Computed values

When adsorbed Si2H6 on tetragonal WSi2(112) (Si termination, 6.4 Br/nm² preadsorbed) (slab area 1.24 × 10⁻¹⁴ cm² per cell) is calculated with rev-vdW-DF2 (remark: the surface itself rearranges; the layer has a lower arrangement that the search missed), the length of the longest Si-H bond within the adsorbed species is 1.50 Å and the adsorbate Si–Si bond length is 2.35 Å.
We ran rev-vdW-DF2 on SiH3Cl on Ni/Si-terminated NiSi(111) with 1.9 Me-amd nm⁻² preadsorbed (1.54 nm² cell, Me-amd: N,N'-dimethylacetamidinate) (remark: an adsorbed state may be short-lived; the search may have missed a lower arrangement of the layer) and found that its length of the longest Si-H bond within the adsorbed species is 1.49 Å and its Si–Cl bond length in the adsorbate is 2.11 Å.
We ran rev-vdW-DF2 on Si2H6 adsorbed on the Si-terminated (111) face of C54-type TiSi2 after preadsorption of 5.9 I atoms per nm² (slab area 1.36 × 10⁻¹⁴ cm² per cell) (remark: the layer has a lower arrangement that the search missed) and found that its length of the longest Si-H bond within the adsorbed species is 1.50 Å and its adsorbate Si–Si bond length is 2.35 Å.